Simulation summary

At the r2SCAN+D3(BJ)-ATM level, Ba substituting for La in RbK2LaBr6 (R3) (1 in 4) shows a substitutional energy of 3.06 eV. At the r2SCAN+rVV10 level, double perovskite NiMnBi2O6 (P21/c, no. 14) shows a largest local spin magnetic moment μ_spin of 2.747 μ_B. At the HISS level, orthorhombic SnIn (001) (Pmmn, no. 59) (13.4 Å thick film) (remark: doubtful: it includes the strain energy of another functional's geometry) shows an E_surf of 0.27 J m-2. At the vdW-DF-cx level, the (11-20) surface of CaIrGaAl (R3m) (4.3 Å film) shows a DOS within ~0.2 eV of EF of 0.541 states/eV per atom. According to r2SCAN, tetragonal AgCa2 (I4/mmm, no. 139) has a formation energy from the elements of -0.20 eV atom⁻¹. At the PET-OMAD-S (machine-learned potential) level, orthorhombic Ga2Pd3Mg3 (Cmcm, no. 63) shows a formation energy from the elements of -0.58 eV atom⁻¹. At the HISS level, the (11-20) surface of HfTa3C2As2 (P3m1) (6.6 Å film) shows a calculated E_gap of 0.00 eV. At the HSE06 level, S substituting for O (site 2 of 3) in clinopyroxene MgGeO3 (C2/c) (1 in 24) shows a length of lattice vector a of 9.713 angstrom, a lattice parameter b of 9.086 angstrom, a c-axis lattice parameter of 5.221 angstrom, a mean shortest interatomic distance from the doping site of 2.085 angstrom and a per-atom volume change ΔV/V0 of 3.358 %. According to r2SCAN, Pd substituting for Pb (site 1 of 2) in Pb3O4 (Pbam) (1 in 12) (remark: doubtful) has a length of lattice vector a of 6.901 angstrom. According to r2SCAN, Hf3Ti9Ga4N2 (Fmmm) has a density of 7.494 g cm⁻³, an average nearest-neighbor distance ⟨dNN⟩ of 2.407 angstrom, a length of lattice vector a of 8.162 angstrom, a lattice parameter b of 8.705 angstrom, a c-axis lattice parameter of 15.88 angstrom and an average Ti nearest-neighbor distance of 2.317 angstrom. According to r2SCAN+rVV10, iron on the silicon site (FeSi) in Cr3Si-type Mo3Si (1/8 substitution) has a DOS within ~0.4 eV of EF of 0.492 states/eV per atom, a spin polarization near the Fermi level of -8.12 %, a cell spin magnetic moment of 3.204 μ_B and a largest local spin magnetic moment μ_spin of 2.911 μ_B. According to PBEsol, triclinic ordered Mg0.8Zn0.2In (P-1, no. 2) (remark: doubtful) has a DOS within ~0.2 eV of EF of 0.367 states/eV per atom. According to r2SCAN, a neutral indium antisite on the strontium site (InSr) (5-fold site) in hexagonal SnIn5Sr3Ba2 (P-6m2, no. 187) (33-atom supercell) has an average outward displacement of the defect's nearest neighbors of -0.153 angstrom and a largest displacement of a host atom of 0.278 angstrom. At the PBEsol level, Mn substituting for Fe in Nb2Fe3Si (P63/mmc) (1 in 18) (remark: doubtful) shows a DOS within ~0.4 eV of EF of 0.999 states/eV per atom, a spin polarization near the Fermi level of -2.11 %, a cell spin magnetic moment of 0.247 μ_B and a largest local spin magnetic moment μ_spin of 1.507 μ_B. According to BLYP, orthorhombic AuSr2 (001) (Pnnm, no. 58) (9.0 Å thick film) has a DOS within ~0.2 eV of EF of 0.738 states/eV per atom. According to rev-vdW-DF2, K substituting for La (9-fold site) in La2Pt2Ge3 (P21/m) (1 in 8) (remark: doubtful: it includes the strain energy of another functional's geometry) has a substitutional energy of 2.34 eV. According to PBEsol, KLiS (P63/mmc) has a calculated max. energy gap near EF of 2.788 eV and a calculated energy gap between occupied and unoccupied states of 2.788 eV. At the PBEsol level, orthorhombic Sn2Se3 (Pnma, no. 62) shows an atomic volume of 25.7 Å3/atom. At the WC level, tetragonal Ru2Ca2BC (P4mm, no. 99) (remark: doubtful: it includes the strain energy of another functional's geometry) shows an E_mix (ref. CaRuB and CaRuC, both P4/nmm) of -4.403 meV/atom. According to r2SCAN, the neutral cadmium vacancy (VCd) (site 4 of 6) in monoclinic Cd3MgS3Te (Cm, no. 8) (32-atom host supercell, chemical potentials taken from the elemental phases) has a defect formation energy of 2.61 eV. At the r2SCAN+D3(BJ) level, neutral interstitial tin (Sn(i)) in monoclinic SnTiSe2Te2 (P2/m, no. 10) (24-atom supercell) shows a DOS within ~0.4 eV of EF of 0.356 states/eV per atom. At the BEEF-vdW level, lead on the platinum site (Pb(Pt)) in A15 PtV3 (Pm-3n, no. 223) (1/8 substitution) (remark: doubtful: it includes the strain energy of another functional's geometry) shows a substitutional energy of 2.90 eV. At the optPBE-vdW level, tetragonal NiCs2Cl5 (I4mm, no. 107) shows a formation energy from the elements of -1.52 eV atom⁻¹. At the r2SCAN+SOC level, tetragonal Tl2Pd (I4/mcm, no. 140) (remark: doubtful: it includes the strain energy of another functional's geometry) shows a formation energy from the elements of -0.17 eV atom⁻¹.